Calculated properties

Crystal, Symmetry, lab value, Functional, Result
C10H12BrNO3S, No. 4, -, r²SCAN+rVV10 shifted to the HSE06 gap, direct absorption edge (α = 1 μm⁻¹) 4.66 eV; calculated offset of the absorption onset above the band gap 0.06 eV; direct absorption edge (α = 10 μm⁻¹) 4.76 eV; direct contribution to the absorption coefficient at 589 nm 0.00 per μm; limiting efficiency of a 0.5-micrometre-thick solar cell based on the direct absorption spectrum 0.0 %
Sn2AsP, R3m, -, r²SCAN+rVV10, cell volume per atom 31.6 Å³/atom
ScFe2F9, No. 164, -, r²SCAN+U, electron band mass 33.00 m_e
Zr6RuIr5, P2/m, -, DFT (r2SCAN), cell volume per atom 17.7 Å³/atom
Na3Fe2Se4, Pnma, -, DFT (r2SCAN), Fe 3d orbital occupancy per atom 6.3; mean energy of the filled iron 3d states measured from the valence band edge -3.29 eV; Se 4p orbital occupancy per atom 5.0; mean energy of the filled selenium 4p states measured from the valence band edge -2.23 eV
InAg2Sr, No. 194, -, DFT (r2SCAN), resistivity–mean free path product along the worst axis 23.1 ×10⁻¹⁶ Ω m²
Mn3CAs, No. 63, -, DFT (r2SCAN), As 4p orbital occupancy per atom 4.0; EF-referenced center of mass of the occupied As 4p partial DOS -4.55 eV
PuRb3Cs2O6, No. 12, -, r²SCAN+U, Bader partial charge averaged over Cs sites 0.83 e; Bader partial charge averaged over Rb sites 0.84 e; Bader partial charge averaged over Pu sites 2.70 e; Bader partial charge averaged over O sites -1.14 e
Sc2MnSe2S2, No. 8, -, DFT (r2SCAN), bulk modulus B 61 GPa
YMn2CP, Cmcm, -, DFT (r2SCAN), "largest on-site spin moment (sphere-integrated) 2.40 μB; altermagnetic stabilisation energy, min E_other − min EAM -135 meV per magnetic atom"
Y4Si2O7S3, No. 141, band gap 3.6 eV (approximate), hybrid DFT (HSE06), calculated Eg^dir 3.53 eV; calculated band gap with SOC 3.52 eV
MnTl3Rb3Cl8, No. 166, -, r²SCAN+U+rVV10, nearest-neighbour Mn–Cl distance 2.59 angstrom; nearest-neighbour Tl–Cl distance 3.16 angstrom; nearest-neighbour Rb–Cl distance 3.19 angstrom